Calculated properties

compound; symmetry; case; method; computed maximum gap around the Fermi energy [eV]; computed E_LUMO − E_HOMO [eV]
Ga₆PAs₅; Pm; point defect Te_As (site 3 of 5), substitution level 1/10; GAM; 0.683; 0.000